DFT-PBEsol gives wz-AlN:Ca,Si with 12.5% Ca and 12.5% Si as percentages of all cation sites (stress-free, one quasi-random Al36Ca6Si6N48 cell) a longitudinal sound speed along c at open circuit of 9.92 km/s. DFT (LDA) predicts that wurtzite GaN alloyed with In at 33.3% of the cation sites (stress-free, one quasi-random Ga32In16N48 cell) (remark: not checked against measurements) has a longitudinal sound speed along c at open circuit of 7.18 km/s. DFT-PBEsol predicts that wurtzite GaN with B on 8.33% of the cation sites ((0001) film at +3% biaxial strain, one quasi-random Ga44B4N48 cell) (remark: not checked against measurements) has a longitudinal sound speed along c at open circuit of 7.83 km/s. DFT (LDA) predicts that wz-GaN:Zn,Zr with 16.7% Zn and 16.7% Zr as percentages of all cation sites ((0001) film at 0% biaxial strain, one quasi-random Ga32Zn8Zr8N48 cell) (remark: not checked against measurements) has a longitudinal sound speed along c at open circuit of 6.95 km/s. DFT-r2SCAN predicts that wurtzite Al0.83Sc0.17N alloyed with La at 2.08% of the cation sites (stress-free, one quasi-random Al39Sc8LaN48 cell) has a longitudinal sound speed along c at open circuit of 9.60 km/s. DFT-PBEsol gives wurtzite BeO alloyed with Mg at 8.33% of the cation sites (stress-free, one quasi-random Be44Mg4O48 cell) (remark: not checked against measurements) a longitudinal sound speed along c at open circuit of 11.54 km/s. DFT-HSE06 gives wz-GaN:Mg,Si with 16.7% Mg and 16.7% Si as percentages of all cation sites (stress-free, one quasi-random Ga32Mg8Si8N48 cell) (remark: not checked against measurements) a longitudinal sound speed along c at open circuit of 8.44 km/s. r²SCAN+rVV10 predicts that wurtzite AlN:Be (6.25% of cation sites) with compensating N vacancies (2.08% of N sites) (stress-free, one quasi-random Al45Be3N47 cell) has a longitudinal sound speed along c at open circuit of 10.98 km/s. DFT-HSE06 predicts that wz-AlN:Be,Ge with 4.17% Be and 4.17% Ge as percentages of all cation sites (stress-free, one quasi-random Al44Be2Ge2N48 cell) has a longitudinal sound speed along c at open circuit of 10.95 km/s. DFT-r2SCAN gives wz-AlN:Ca,Si with 25% Ca and 25% Si as percentages of all cation sites (stress-free, one quasi-random Al24Ca12Si12N48 cell) a longitudinal sound speed along c at open circuit of 8.96 km/s. DFT-PBEsol gives wurtzite AlN alloyed with In at 16.7% of the cation sites ((0001) film at +1% biaxial strain, one quasi-random Al40In8N48 cell) (remark: not checked against measurements) a longitudinal sound speed along c at open circuit of 9.13 km/s. r²SCAN+rVV10 gives wz-GaN:Mg,Zr with 8.33% Mg and 8.33% Zr as percentages of all cation sites ((0001) film at +2% biaxial strain, one quasi-random Ga40Mg4Zr4N48 cell) (remark: not checked against measurements) a longitudinal sound speed along c at open circuit of 7.38 km/s. r²SCAN+rVV10 gives wz-GaN:Ca,Ti with 25% Ca and 25% Ti as percentages of all cation sites (stress-free, one quasi-random Ga24Ca12Ti12N48 cell) (remark: not checked against measurements) a longitudinal sound speed along c at open circuit of 6.81 km/s. DFT-r2SCAN predicts that wurtzite AlN alloyed with Y at 8.33% of the cation sites ((0001) film at 0% biaxial strain, one quasi-random Al44Y4N48 cell) (remark: not checked against measurements) has a longitudinal sound speed along c at open circuit of 10.12 km/s. DFT-r2SCAN gives wurtzite AlN alloyed with Sc at 20.8% of the cation sites (stress-free, one quasi-random Al38Sc10N48 cell) a longitudinal sound speed along c at open circuit of 9.69 km/s. DFT-PBEsol predicts that wurtzite Al0.67Sc0.33N doped with Si (12.5% of cation sites), charge-compensated by cation vacancies (4.17% of cation sites) (stress-free, one quasi-random Al24Sc16Si6N48 cell) has a longitudinal sound speed along c at open circuit of 8.51 km/s.